| compound | system | method | remark | result |
|---|---|---|---|---|
| a 6-atom Pt cluster on θ-TaN(0001), with a full layer of NH in the places of the next N | lowest form found, unreacted with the surface | PBEsol | the same calculation in r2SCAN+rVV10 missed its lab check; a larger cell may hold a lower, longer shape; rests on an intact structure that is metastable against reacting with the surface; an idealized termination | average adatom–adatom binding energy per atom of the cluster, isolated-adatom reference (positive = attractive) 1.89 eV; dissociation energy for loss of one atom as an isolated adatom 2.20 eV; energy per atom relative to the bulk metal 2.25 eV; energy required to break up into separate 4- and 2-atom clusters on the surface 3.02 eV; energy required to break up into separate 3- and 3-atom clusters on the surface 2.96 eV |
| Sn_5/H:Si(100)-(2×1), each dimer atom singly H-capped | lowest form found, unreacted with the surface | PBEsol | the same calculation in r2SCAN+rVV10 missed its lab check; the intact adatom is only metastable; rests on an intact structure that is metastable against reacting with the surface | average adatom–adatom binding energy per atom of the cluster, isolated-adatom reference (positive = attractive) 1.17 eV; dissociation energy for loss of one atom as an isolated adatom 1.70 eV |
| magnesium cluster of 4 atoms on Ru(0001) precovered with a complete H layer in fcc threefold hollows | lowest form found, unreacted with the surface | r²SCAN+rVV10 | this method missed its lab check | average adatom–adatom binding energy per atom of the cluster, isolated-adatom reference (positive = attractive) 0.18 eV; dissociation energy for loss of one atom as an isolated adatom -0.01 eV; energy per atom relative to the bulk metal 0.01 eV; binding energy per atom relative to free atoms (positive = bound) 1.81 eV; energy required to break up into separate 2- and 2-atom clusters on the surface 0.35 eV |
| Zn_3/GaAs(110) (clean surface) | lowest form found, unreacted with the surface | rev-vdW-DF2 | the same calculation in r2SCAN+rVV10 missed its lab check; may include a change of the surface itself | average adatom–adatom binding energy per atom of the cluster, isolated-adatom reference (positive = attractive) 0.01 eV; dissociation energy for loss of one atom as an isolated adatom 0.13 eV; energy per atom relative to the bulk metal 0.42 eV; binding energy per atom relative to free atoms (positive = bound) 0.69 eV |